Calculated properties

- clean Ta(110) single-crystal surface, ordered monolayer of the phosphonic acid C4H11O3P (R-PO(OH)2 → RPO3H* + ½ H2, R = butyl), 5.21 molecules per nm², 2 per cell: rev-vdW-DF2 (remark: this kind of calculation missed its lab check; a proton has passed between the heads, so the equation gives their average form) monolayer thickness (from the uncoated surface's top atom to the molecules', not counting H) 8.0 Å
- bare monoclinic HfO2(-111), ordered monolayer of the phosphonic acid C12H27O3P (R-PO(OH)2 → RPO3H* + H*, R = dodecyl, H* on a surface anion), 2.29 molecules per nm², 1 per cell: rev-vdW-DF2 (remark: this kind of calculation missed its lab check; protons moved, so the layer isn't quite the equation's product) monolayer thickness (from the uncoated surface's top atom to the molecules', not counting H) 8.4 Å
- bare Co(0001), ordered monolayer of the thiol C4H10S (R-SH → RS* + ½ H2, R = butyl), 5.44 molecules per nm², 2 per cell: rev-vdW-DF2 (remark: this kind of calculation missed its lab check) monolayer thickness (from the uncoated surface's top atom to the molecules', not counting H) 6.6 Å
- clean Cu(111) single-crystal surface, ordered monolayer of the phosphonic acid C4H11O3P (R-PO(OH)2 → RPO3* + H2, R = butyl), 5.21 molecules per nm², 2 per cell: rev-vdW-DF2 (remark: this kind of calculation missed its lab check; includes a rearrangement of the surface; without spin, though the layer may be magnetic) monolayer thickness (from the uncoated surface's top atom to the molecules', not counting H) 7.5 Å
- bare Au(111), ordered monolayer of the carboxylic acid C19H38O2 (R-COOH → RCOO* + ½ H2, R = octadecyl), 3.92 molecules per nm², 2 per cell: rev-vdW-DF2 (remark: this kind of calculation missed its lab check; without the herringbone reconstruction) monolayer thickness (from the uncoated surface's top atom to the molecules', not counting H) 17.7 Å
- alpha-phase Al₂O₃ with a clean exposed (0001) plane, ordered monolayer of the phosphonic acid C12H27O3P (R-PO(OH)2 → RPO3H* + H*, R = dodecyl, H* on a surface anion), 5.11 molecules per nm², 1 per cell: rev-vdW-DF2 (remark: this kind of calculation missed its lab check; protons moved, so the layer isn't quite the equation's product; includes a rearrangement of the surface) monolayer thickness (from the uncoated surface's top atom to the molecules', not counting H) 16.0 Å
- clean TiN(100) surface, ordered monolayer of the carboxylic acid C3H6O2 (R-COOH → RCOO* + ½ H2, R = ethyl), 3.74 molecules per nm², 1 per cell: rev-vdW-DF2 (remark: this kind of calculation missed its lab check) monolayer thickness (from the uncoated surface's top atom to the molecules', not counting H) 4.5 Å
- H-passivated Si(111) surface with one H per top-layer Si, ordered monolayer of the alkene C12H7F17 (Si-H* + R-CH=CH2 → Si-CH2CH2R*, R = 1H,1H,2H,2H-perfluorodecyl), 3.13 molecules per nm², 2 per cell: rev-vdW-DF2 (remark: this kind of calculation missed its lab check) monolayer thickness (from the uncoated surface's top atom to the molecules', not counting H) 14.0 Å
- clean (001) surface of monoclinic WO₃, ordered monolayer of the amine C12H27N (R-NH2 → RNH2*, R = dodecyl), 3.69 molecules per nm², 2 per cell: rev-vdW-DF2 (remark: this kind of calculation missed its lab check) monolayer thickness (from the uncoated surface's top atom to the molecules', not counting H) 9.8 Å
- hydroxylated (0001) surface of α-quartz SiO₂ (geminal silanols, 9.7 OH/nm²), ordered monolayer of the aminosilane C6H17NSi (O-H* + R-SiMe2(NMe2) → O-SiMe2R* + HNMe2, R = ethyl), 3.25 molecules per nm², 2 per cell: rev-vdW-DF2 (remark: this kind of calculation missed its lab check) monolayer thickness (from the uncoated surface's top atom to the molecules', not counting H) 4.1 Å
- clean Mo(110) single-crystal surface, ordered monolayer of the phosphonic acid C18H39O3P (R-PO(OH)2 → RPO3* + H2, R = octadecyl), 4.09 molecules per nm², 2 per cell: rev-vdW-DF2 (remark: this kind of calculation missed its lab check) monolayer thickness (from the uncoated surface's top atom to the molecules', not counting H) 19.6 Å
- clean W(110) single-crystal surface, ordered monolayer of the phosphonic acid C6H6F9O3P (R-PO(OH)2 → RPO3H* + ½ H2, R = 1H,1H,2H,2H-perfluorohexyl), 3.54 molecules per nm², 1 per cell: rev-vdW-DF2 (remark: this kind of calculation missed its lab check) monolayer thickness (from the uncoated surface's top atom to the molecules', not counting H) 10.8 Å